Simulation summary

## reduced-density amorphous InGaZnO$_4$ (ρ = 5.53 g cm⁻³), O atom (bonded to 3 In at 2.02 to 2.12 Å), defect-free, quenched sample 8
r2SCAN with semicore states results
remark: such values missed their lab check; a learned potential made the glass
oxygen-17 quadrupolar coupling C_Q: 5.18 MHz